{"compound": "one H atom captured in an O vacancy in a-InHfZnO_x (In:Hf:Zn = 3:1:2)", "method": "DD-PBE0", "remark": "a learned potential made the glass; not checked against measurements", "standard deviation over sites of the reaction energy per H of filling the vacancy from H2 gas (charge 0 when empty and +1 when filled, Fermi level at the conduction band minimum) [eV]": 0.55, "standard deviation over sites of the reaction energy per H of filling the vacancy from H2 gas (charge +2 when empty and +1 when filled, Fermi level at the conduction band minimum) [eV]": 0.37}